DFT results

Compound, Space group, System, Theory, Energy of formation [eV]
tetragonal ZnCa2NSb, No. 123, "V_{Zn} (q = 0) center, 30-atom cell, chemical potentials of the pure elements", MACE-MPA-0 (machine-learned potential), 1.02
Hf5C4N, C2/m, "neutral N-on-C antisite (site 2 of 2), 30-atom cell, from the pure elements", GGA-PBEsol, -1.94
Tl2Cu2ZrS4, C2/m, "neutral S vacancy (3-fold site), 27-atom cell, from the pure elements", GGA-PBEsol, 3.08
trigonal Ga2MnMo3C2, No. 156, "V_{Mo} (q = 0) center (site 1 of 3), 32-atom cell, chemical potentials of the pure elements", r²SCAN, 1.53